Calculations on Ta2Nb2SeS11 (space group Pm) with rev-vdW-DF2 yield a mean atomic volume of 19 Å³ per atom.
With DFT (LDA), we obtain for Al3 Ir1 Ni1 Pd1 Zr3 (space group P-6, hexagonal) a mean atomic volume of 16 Å³ per atom.
Calculations on Sc2Se (space group P63/mmc) with PET-OMat-S (machine-learned potential) yield a mean atomic volume of 23 Å³ per atom.
Calculations on Cu1 In1 Pt2 (space group I4/mmm, tetragonal) with r2SCAN+SOC yield a mean atomic volume of 15 Å³ per atom.
With DFT-r2SCAN, we obtain for LaPdGaAl2 (space group Imm2) a mean atomic volume of 20 Å³ per atom.
Calculations on Cl2 Lu2 Si1 (space group C2/m, monoclinic) with SevenNet-l3i5+D3(BJ) (machine-learned potential) yield a mean atomic volume of 24 Å³ per atom.
Calculations on Ge1 Ir2 Si1 Ti2 (space group P-6m2, hexagonal) with r2SCAN+SOC yield a mean atomic volume of 15 Å³ per atom.
Calculations on Al3 As2 In1 P2 (space group R3m, rhombohedral) with DFT-HSE06 yield a mean atomic volume of 23 Å³ per atom.